Computed values

crystal; symmetry; case; method; calculated minimum vertical band gap [eV]
K₄InI₃Br₂; #12; +3% uniaxial strain along [010]; HSE06; 3.462